First-principles data

## isolated oxygen adatom on an unsupported 2H-WSe₂ monolayer
rev-vdW-DF2 results
remark: the same atoms are lower as another defect; not checked against measurements
E_f(q = 0), O₂ gas reference: 0.37 eV

## substitutional Rh on the Mo site in freestanding 2H-MoS₂ monolayer
rev-vdW-DF2 results
remark: not checked against measurements
neutral-state formation energy (reference phases: FCC Rh, BCC Mo): 4.01 eV

## interstitial silicon within the layer of free-standing single-layer 2H-MoSe₂
rev-vdW-DF2 results
remark: the same atoms are lower as another defect; not checked against measurements
formation energy when neutral (from diamond-structure Si): 3.22 eV

## substitutional Si on the S site in freestanding 2H-WS₂ monolayer
rev-vdW-DF2 results
remark: not checked against measurements
formation energy when neutral (from diamond-structure Si and α-S): 3.98 eV